the pre-reactive complex for the protonolysis reaction Ta(OH)$_2$Cl$_3$ + H$_2$O → Ta(OH)$_3$Cl$_2$ + HCl in the gas phase (singlet) was studied in ωB97X-D3(BJ), where its Ta–Cl distance (bond broken in the reaction) equals 2.37 Å, its Mayer bond order (MBO) of the Ta–Cl bond cleaved during the reaction equals 0.98, its H–O distance (bond broken in the reaction) equals 0.97 Å, its Mayer bond order (MBO) of the H–O bond cleaved during the reaction equals 0.95, its r(Ta–O) for the bond made in the reaction equals 2.31 Å and its Ta-O MBO (bond formed on reaction) equals 0.37. the first-order saddle point on the gas-phase protolysis pathway from TaCl$_3$I$_2$ + HI to TaCl$_2$I$_3$ + HCl (singlet path) was studied in ωB97X-D3(BJ), where its Ta-Cl distance (breaking bond) equals 2.53 Å, its Mayer bond order of the breaking Ta–Cl bond equals 0.66, its H-I distance (breaking bond) equals 1.82 Å, its Mayer bond order of the breaking H–I bond equals 0.56, its incipient Ta–I bond distance equals 2.92 Å and its MBO of the forming Ta–I bond equals 0.60.